| Crystal | System | Theory | F···Al separation in the additional bonding contact between the reactants [Å] | Mayer bond order (MBO) of the additional F–Al bond linking the reactants | net Hirshfeld charge on the first reactant moiety [e] |
|---|---|---|---|---|---|
| product complex for the gas-phase ligand-exchange reaction MoOF₄ + AlI₃ → MoOF₃I + AlFI₂ | spin-zero state | ωB97X-V | 1.81 | 0.59 | -0.07 |
| the product complex of the gas-phase ligand exchange MoF6 + Al(N(CH3)2)3 → Mo(N(CH3)2)F5 + Al(N(CH3)2)2F | singlet | ωB97X-V | 1.90 | 0.42 | -0.25 |
| product complex for the gas-phase ligand-exchange reaction WOF₄ + Al(CH₃)₃ → WO(CH₃)F₃ + Al(CH₃)₂F | spin-zero state | ωB97X-V | 1.88 | 0.50 | -0.10 |
| product complex for the gas-phase ligand-exchange reaction MoOF₄ + Al(CH₃)₃ → MoO(CH₃)F₃ + Al(CH₃)₂F | spin-zero state | ωB97X-V | 1.86 | 0.51 | -0.07 |